DFT results

We ran LDA on trigonal TlCdAsBr<sub>6</sub>(11-20) surface (P312) (film 6.9 angstroms in thickness) and found that its electron affinity (EA) is 4.18 eV.

We ran LDA on orthorhombic In<sub>2</sub>SnTeO<sub>8</sub>(010) surface (Cmmm) (film 3.5 angstroms in thickness) and found that its electron affinity (EA) is 5.90 eV.

We ran PBEsol on cubic FrRbMnF<sub>6</sub>(110) surface (F-43m) (film 12.5 angstroms in thickness) and found that its electron affinity (EA) is 4.40 eV.

When a 2D form of trigonal Sn<sub>2</sub>NiF<sub>6</sub> (P-3) (layer number N = 1) is calculated with HSE06, the electron affinity (EA) is 2.79 eV.

We ran PBEsol on tetragonal ScZrTaO<sub>6</sub>(100) surface (P4<sub>2</sub>nm) (film 4.8 angstroms in thickness) and found that its electron affinity (EA) is 3.77 eV.

We ran MVS on the (11-20) surface of ZnNbF6 (R-3) (10.5 Å film) and found that its electron affinity (EA) is 3.99 eV.

We ran PBEsol on monoclinic CsSnSb(010) surface (C2/m) (film 8.9 angstroms in thickness) and found that its electron affinity (EA) is 3.24 eV.

We ran r2SCAN on the (010) surface of K2Li3Br5 (C2/m) (8.4 Å film) and found that its electron affinity (EA) is 1.51 eV.

We ran HSE12s on cubic BaMgGe(110) surface (P2<sub>1</sub>3) (film 15.3 angstroms in thickness) and found that its electron affinity (EA) is 2.10 eV.

When orthorhombic ScAsTe(010) surface (Pnma) (film 7.8 angstroms in thickness) is calculated with HSE06, the electron affinity (EA) is 4.10 eV.

We ran HSEsol on orthorhombic Pb<sub>2</sub>SnSSe<sub>2</sub>(010) surface (Imm2) (film 12.0 angstroms in thickness) and found that its electron affinity (EA) is 3.28 eV.

When the (100) surface of Ga2BN2P (Imm2) (9.6 Å film) is calculated with PBEsol+D3(BJ), the electron affinity (EA) is 3.68 eV.

We ran WC on the (001) facet of orthorhombic dibarium silicide (Ba<sub>2</sub>Si) (Pnma) (film 14.9 angstroms in thickness) and found that its electron affinity (EA) is 1.91 eV.

When a thin film exposing the (110) face of Pb<sub>3</sub>S<sub>2</sub>I<sub>2</sub> (ca. 12 Å thick, in the ordered crystal's own setting, outermost Pb sites occupied by Ge) is calculated with HSEsol, the electron affinity (EA) is 3.77 eV.

When monoclinic BiAs<sub>3</sub>Se<sub>6</sub>(100) surface (P2<sub>1</sub>/m) (film 21.9 angstroms in thickness) is calculated with PBEsol, the electron affinity (EA) is 4.86 eV.

We ran LDA on the (11-20) surface of GaAl3P2As2 (P3m1) (3.9 Å film) and found that its electron affinity (EA) is 3.87 eV.

When the (010) surface of Ga3Al2NP4 (Cm) (3.7 Å film) is calculated with HISS, the electron affinity (EA) is 3.26 eV.

When trigonal ordered In<sub>0.5</sub>Al<sub>0.5</sub>As<sub>0.5</sub>Sb<sub>0.5</sub>(11-20) surface (P3m1) (film 4.3 angstroms in thickness) is calculated with HISS+SOC, the electron affinity (EA) is 3.52 eV.

When the (110) facet of monoclinic dilanthanum triselenide (La<sub>2</sub>Se<sub>3</sub>) (P2<sub>1</sub>/m) (film 11.3 angstroms in thickness) is calculated with HISS, the electron affinity (EA) is 4.06 eV.

We ran HISS on tetragonal Li<sub>2</sub>EuGeS<sub>4</sub>(100) surface (I-42m) (film 6.5 angstroms in thickness) and found that its electron affinity (EA) is 3.61 eV.

When trigonal ordered Mg<sub>0.25</sub>Hg<sub>0.25</sub>Zn<sub>0.5</sub>Te(11-20) surface (P3m1) (film 6.6 angstroms in thickness) is calculated with r2SCAN, the electron affinity (EA) is 3.47 eV.

We ran PBEsol on monoclinic RuZnO<sub>4</sub>(001) surface (P2/c) (film 7.5 angstroms in thickness) and found that its electron affinity (EA) is 6.19 eV.

We ran HSE06 on a thin film exposing the (010) face of dicopper tin trisulfide (Cu<sub>2</sub>SnS<sub>3</sub>) (thickness ≈ 11 Å, indices referred to the ordered cell) (remark: doubtful) and found that its electron affinity (EA) is 4.49 eV.

We ran r2SCAN+rVV10 on the (001) surface of KHgS (C2/m) (7.1 Å film) and found that its electron affinity (EA) is 1.84 eV.